| compound | symmetry | functional | result |
|---|---|---|---|
| Mg5Sn6 | No. 12 | r2SCAN | bulk resistivity times mean free path along the axis where the product is largest 55.4 ×10⁻¹⁶ Ω m² |
| Ba3CrN3 | No. 176 | r2SCAN | number of interstitial electrons per formula unit 0.23 |